When Hf substituting for Nb in ScNbO4 (Pnc2) (1 in 4) is calculated with r²SCAN, the total spin magnetic moment of the cell is 1 Bohr magnetons and the largest single-site spin moment (m_max) is 0.251 Bohr magnetons.

We ran Hartree-Fock on the point defect Ge(O) (site 3 of 5) in monoclinic yttrium sesquioxide (C2/m, #12) (1 in 27) and found that its total spin magnetic moment of the cell is 2 Bohr magnetons and its largest single-site spin moment (m_max) is 0.879 Bohr magnetons.